DFT results

A surface Ru atom (bonded to 2 H and 9 Ru; level with the adsorbate-free surface's top heavy atom; one of 3 alike) beside reacted atomic F (turned into HF (with H from the slab, with no bond to the surface)) on Ru(0001) slab with H adatoms in threefold fcc sites at full monolayer coverage (surface coverage 0.99 nm⁻²) was studied in r2SCAN on r2SCAN+rVV10 geometries (remark: other products may be lower), where its ground-state q_Bader(Ru) equals 0.10 e and its final-state partial charge on Ru from Bader analysis, including the charge of the core hole equals -0.20 e. A surface Ru atom (bonded to 6 Al and 4 Ru, and to C and Mg of the adsorbate; 0.2 Å above the adsorbate-free surface's top heavy atom; one of 2 alike) beside intact adsorbed MgCp2 on pristine RuAl(110) (surface coverage 1.00 nm⁻²) was studied in r2SCAN on r2SCAN+rVV10 geometries (remark: partly dissociated, with a bond stretched by over 18%; at best metastable, as a reacted form is lower), where its ground-state q_Bader(Ru) equals -1.70 e and its final-state partial charge on Ru from Bader analysis, including the charge of the core hole equals -1.53 e.